With r2SCAN ΔSCF on r2SCAN+rVV10 geometries, we obtain for an N atom (bonded to N) of intact adsorbed N2O on fluorinated monoclinic HfO2(001) with 7.6 × 10¹⁴ bridging F atoms/cm² (θ = 0.95 nm⁻²) (remark: not checked against measurements; one of several forms of this termination; the surface is metastable, as it has a lower form; less sure, as electrons probably drifted into a level that the hole pulls down) a ΔBE(N 1s) vs. N bonded to N in N2O(g) of -0.41 eV and a ΔBE_final-state(N 1s) relative to N bonded to N in N2O(g) of -1.76 eV.